crystal  system  method  remark  BE(Cu 2p3/2) relative to the Fermi edge with single-line experimental calibration [eV]  copper 2p3/2 core-electron binding energy shift (ΔCEBE) from the same level in the substrate [eV]
clean Cu(111)  surface Cu atom (bonded to 9 Cu, and to Si of the adsorbate; level with the adsorbate-free surface's top heavy atom; Cu-Cu 2.48 to 2.61 Å, Cu-adsorbate Si 2.27 Å; one of 2 alike) beside intact adsorbed SiCl2, surface coverage 1.14 nm⁻²  RPBE ΔSCF on r2SCAN+rVV10 geometries  its lab check passed, but had no case like this; at best metastable, as a reacted form is lower  933.13  0.32